Task: estimate the RPBE//rev-vdW-DF2 result for the reaction Ru(tmm)(CO)3* → Ru(CH2C(CH)CH2)(CO)3* + H* on Ru(0001) precovered with 3.1 tmm per nm² (1.59 nm² cell, tmm: trimethylenemethane) (remark: it binds differently on the clean surface).
Answer: energy of the transition state less that on the clean surface, both relative to the gas 4.37 eV

Q: What does B2GP-PLYP-D3(BJ)//ωB97X-D3(BJ) give for gaseous SiF3(NEtMe) (name: (ethylmethylamino)trifluorosilane) (remark: not checked against measurements)?
A: The vertical ionization energy is 9.41 eV and the adiabatic ionization energy is 8.79 eV.